| crystal | space group | case | method | remark | result |
|---|---|---|---|---|---|
| bare Si(100)-p(2×2) surface with asymmetric dimers | - | one impact of a neutral 25 eV Kr atom, incident along the normal, aimed at a point 0.1 Å from the highest Si atom, on a line that passes 0.10 Å from Si at the top and 1.82 Å from Si 1.4 Å below the top, slab at 0 K, depths below the host's highest atom, negative above it | r²SCAN molecular dynamics | one trajectory, not a mean | kinetic energy (KE) of the substrate atoms at a simulation time of 69.8 fs 9.96 eV; kinetic energy (KE) of the substrate atoms at a simulation time of 121.3 fs 6.39 eV; kinetic energy (KE) of the substrate atoms at a simulation time of 205.3 fs 8.24 eV; kinetic energy (KE) of the substrate atoms at a simulation time of 304.3 fs 6.56 eV; kinetic energy (KE) of the substrate atoms at a simulation time of 358.3 fs 6.64 eV; kinetic energy (KE) of the substrate atoms at a simulation time of 400.3 fs 5.44 eV |
| SiH3Cl* dissociation to SiH3* + Cl* on the (10-12) face of Si-terminated TaSi2 carrying 7.9 CH3O per nm² | - | 1.53 nm² cell | rev-vdW-DF2 | this method missed its lab check on clean surfaces' barriers; the surface itself rearranges; an adsorbed state may be short-lived; it may split as it lands; the layer has a lower arrangement that the search missed; the search may have missed a lower arrangement of the layer; may include a further rebuilding of the surface; no saddle, and the path may rise further | barrier along the proposed path, relative to the adsorbed reactant 0.37 eV |
| 2H-tungsten diselenide | - | Se-site O adjacent to the H interstitial, 2H polytype, at the measured lattice, charge 0, C3v symmetry, local vibrational mode: the 2nd highest of 4, a bend or wag of H across its bond to O, 2-fold degenerate | r2SCAN | a nearby empty level may soften the modes too much | harmonic frequency 779 cm⁻¹; harmonic mode frequency ω (72-site supercell, Brillouin zone sampled at one point) 768 cm⁻¹; harmonic frequency with the defect's H replaced by D 603 cm⁻¹; ω_harm (¹⁶O→¹⁸O at defect O) 772 cm⁻¹ |
| wurtzite GaN | P63mc | Fe on Ga's site next to interstitial Be, charge +1, spin 2, about Cs symmetry, nucleus: Be with 3 N at 1.65 to 1.77 Å, 1 Fe at 2.24 Å and 4 Ga at 2.27 to 2.61 Å, part of the defect, 2.24 Å from the atom with the most spin | HSE06 | - | PAW-sphere p spin population of the atom -0.005 electrons |
| (0001)-oriented beta-Si3N4 with surface concentrations of 6.0 NH2/nm2 and 6.0 NH/nm2 | - | reaction Al-N-H* + AlCl3 → Al-N-AlCl2* + HCl (next cycle's ligand exchange; following N-H* + AlMe3 → N-AlMe2* + CH4 and then N-AlMe2* + NH3 → N-AlMe(NH2)* + CH4 and then N-AlMe(NH2)* + NH3 → N-Al(NH2)2* + CH4; the grafted Al is bonded to one N and two NH2 of the surface), 1.50 nm² cell | r²SCAN+rVV10 | - | ZPE correction to the activation energy relative to the adsorbed state -0.10 eV; ΔZPE‡ relative to the separated reactants -0.07 eV; ZPE(adsorbed pre-reaction complex) − ZPE(separated reactants) 0.03 eV; ZPE correction to the reaction energy from separated reactants to separated products -0.11 eV |
| monoclinic (P21/c) ZrO2 with Sc on 9.38% of the cation sites and V on 9.38% of the cation sites | - | stress-free, one quasi-random Zr26Sc3V3O64 cell | HSE06 on r²SCAN+rVV10 geometries | not checked against measurements | highest occupied electronic level measured from that of the polar Pca2_1 structure, with energies lined up at the anions 0.04 eV; conduction-band offset relative to the polar Pca21 phase (anion-aligned) 0.30 eV |
| Cl adatom on Al/Rh-terminated RhAl(110) pre-dosed with AlCl at 4.9 nm⁻² | - | 1.01 nm² cell | rev-vdW-DF2 | an adsorbed state may be short-lived | minimum adsorbate–surface Cl–Al distance 2.35 angstrom; minimum adsorbate–surface Cl–Rh distance 2.61 angstrom |
| interstitial H close to the interface of a nitrided SiO2 layer on 4H-SiC(11-20) | - | 2.1 Å into the amorphous SiO2 from interface 1, bonded to 1 N at charge +1, bonded to 1 Si at charge -1, Fermi level at the VBM of 4H-SiC, against H2 molecules | r2SCAN | one site in one model; its depth differs with its charge; not checked against measurements | formation energy, charge state +1 -1.06 eV |
| gaseous Nb(O)H(OiPr)2 | - | name: hydridodiisopropoxooxoniobium | ωB97M-V//ωB97X-D3(BJ) | - | contribution of niobium 4d atomic orbitals to the molecular orbital holding the excess electron in the relaxed anion 80 %; contribution of oxygen 2p atomic orbitals to the molecular orbital holding the excess electron in the relaxed anion 10 %; portion of the geometry-optimised anion's extra-electron orbital falling outside the shells occupied in the free atoms 4 %; rms radius of the added electron's orbital at the anion equilibrium geometry 1.5 angstrom |
| aluminum nitride (AlN) | - | Al-site Ge adjacent to Al-site Zn, in its lowest form at each charge | r2SCAN | not checked against measurements | relaxation volume (charge state +1, electron reservoir at the VBM) 4.0 Å^3; relaxation volume ΔV_rel of the +1 charge state, Fermi energy at the conduction band edge 10.7 Å^3; rate of change of the formation energy with equibiaxial tensile strain in (001), charge +1, Fermi level at the top of the valence band -26 meV/%; dE_f/dε for uniaxial stress ∥ [100] (ε > 0 in tension, q = +1, E_F = E_VBM, min. over orientations) -11 meV/%; strain coefficient of the formation energy (tension positive) for uniaxial loading along [100] with free lateral relaxation, most positive over orientations, charge +1, Fermi level at E_V -7 meV/% |
| divanadium nitride (V2N) | P-31m | C at a vacancy trap on the V sublattice, C next to 6 V, host N displaced off the lattice sites | r2SCAN | - | Bader charge on C -1.78 e; V_Bader(C) 10.3 Å^3 |
| reaction Hf(CH3O)(MeCp)2(CH3)* → Hf(cyclo[C(CH2)CHCHCHCH])(CH3O)(MeCp)(CH3)* + H* on Hf/N-terminated HfN(100) | - | - | harmonic transition-state theory on r²SCAN+rVV10//rev-vdW-DF2 | the same calculation in rev-vdW-DF2 missed its lab check on barriers; an adsorbate's ring lies on the surface, and has nearly left its metal | log10 of the backward rate constant in site⁻¹ s⁻¹ at 300 °C and unit coverages -9.3 |
| the reaction CO2* → CO* + O* on Al/Co-terminated CoAl(110) precovered with 6.6 CO per nm² | - | 0.91 nm² cell | optB88-vdW//rev-vdW-DF2 | the same calculation in rev-vdW-DF2 missed its lab check on clean surfaces' barriers; the layer rearranges into a higher form than its reference, and a lower one may exist; any barrier to entering the layer is left out | transition-state energy relative to the gas-phase reactant -0.40 eV |
| ferroelectric o-phase (Pca21) HfO2 (111) layer between two grounded Ru (0001) contacts | - | 10 cation planes thick, hcp Ru strained to fit the film, abrupt single-domain model, polarization counted from cubic fluorite | r²SCAN+rVV10 | this method missed its lab check; includes any change in the interface's bonding | n-type SBH difference between polarization states (away from minus toward the electrode) -0.30 eV; effective screening length of the electrodes -0.039 angstrom |
| amorphous Ga-Zn mixed oxide with a molar Ga-to-Zn ratio of 2:1 | - | Zn atom (bonded to 4 O; 2.63 Å from the defect) at an O vacancy with one H 4.1 Å away (charge -1; as H on metal; the missing O was bonded to 2 Ga and 1 Zn; the metals nearest to the vacant site are Zn at 1.3 Å, Ga at 1.4 Å, Ga at 2.5 Å, Ga at 3.3 Å and Ga at 3.7 Å) | r2SCAN | such values missed their lab check; a learned potential made the glass; metals trap two of the electrons; includes a lasting rearrangement of the glass | ⁶⁷Zn quadrupole coupling constant (C_Q) 13.4 MHz; quadrupolar asymmetry 0.13 |
| monoclinic (P21/c) Hf0.5Zr0.5O2 with Ca on 3.12% of the cation sites and W on 3.12% of the cation sites | - | stress-free, one quasi-random Hf15Zr15CaWO64 cell | HSE06 on r²SCAN+rVV10 geometries | not checked against measurements | highest occupied electronic level measured from that of the polar Pca2_1 structure, with energies lined up at the anions 0.00 eV; conduction-band offset relative to the polar Pca21 phase (anion-aligned) -0.15 eV |